DFT results

[r2SCAN+rVV10//rev-vdW-DF2] reaction Co(iPr-dad)* → Co* + iPr-dad* on Co/Si-terminated CoSi2(110), iPr-dad: 1,4-diisopropyl-1,4-diazabutadiene (remark: the same calculation in rev-vdW-DF2 missed its lab check; no saddle was found on the path): energy of the highest point on the proposed path relative to the adsorbed reactant = 0.62 eV
[rev-vdW-DF2] the reaction Ru(chd)(CO)3* → Ru(cyclo[CH2CHCHCHCHCH])(CO)3* + H* on Ru(10-15) precovered with 1.2 chd per nm², 1.69 nm² cell, chd: 1,3-cyclohexadiene (remark: this method missed its lab check on clean surfaces' barriers; an adsorbed state may be short-lived; no saddle, as the path falls straight to the products): energy of the highest point on the proposed path relative to the adsorbed reactant = 0.15 eV
[optB88-vdW//rev-vdW-DF2] Co(CO)3(NO)* → Co(CO)2(NO)* + CO* on H-precovered (12.8 nm⁻²) Co/Si-terminated CoSi(100), 1.17 nm² cell (remark: the same calculation in rev-vdW-DF2 missed its lab check on clean surfaces' barriers; the layer rearranges into a higher form than its reference, and a lower one may exist; an adsorbed state may be short-lived; it may split as it lands; the barrier may be far too high, as the top wasn't joined to the reactant; no saddle, as the path falls straight to the products): energy of the highest point on the proposed path relative to the adsorbed reactant = 0.35 eV